{"compound": "Tl2CuCdBr6", "space_group": "I4/m", "method": "r2SCAN+rVV10", "basal-plane hole effective mass [m_e]": 1.8, "effective hole mass along the crystallographic c axis [m_e]": 3.9}
{"compound": "Li4CoFe3(PO4)4", "space_group": "Pm", "method": "r2SCAN+U", "average spin moment ms per Co site including the moments it induces [μ_B]": 3}